Computed values

Task: estimate the HSE06-D3(BJ)//r2SCAN+rVV10 result for the reaction AsH3(g) → AsH2* + H* (dissociative adsorption) at the two atoms of one dimer (bare Si and bare Si) on clean Si(001)-(2×1) under −1.5% biaxial strain (2.29 nm² surface cell) (remark: not checked against measurements).
Answer: precursor-state adsorption energy before reaction (negative = bound) -1.23 eV and reaction energy from separated reactants to product -2.58 eV